Task: estimate the r²SCAN+rVV10 result for Sn6SiO8 (F-43m).
Answer: density ρ 5.30 g/cm3 and cohesive energy Ec 4.94 eV per atom